Calculated properties

polar o-phase (Pca21) ZrO2 (101) film with 4 layers of metal ions and vacuum on both sides, polarization along c, per 37 Å² cell: 3 H2O on each side, 1 H⁺ removed from the positive side and added to the negative side by r2SCAN+rVV10 (remark: not checked against measurements) -> mean bond length of O bound to 2 cations (at the polarization's positive face) 2.01 Å, mean Bader charge of O bound to 2 cations (at the polarization's positive face) -1.28 e, mean bond length of O bound to 3 cations (at the polarization's positive face) 2.12 Å, mean Bader charge of O bound to 3 cations (at the polarization's positive face) -1.33 e, mean bond length of OH bound to 1 cation (at the polarization's positive face) 2.11 Å, mean Bader charge of OH bound to 1 cation (at the polarization's positive face) -0.71 e
monoclinic (P21/c) ZrO2 with Zn on 3.12% of the cation sites and W on 3.12% of the cation sites, stress-free, one quasi-random Zr30ZnWO64 cell by LDA (remark: not checked against measurements) -> mean optical permittivity 5.39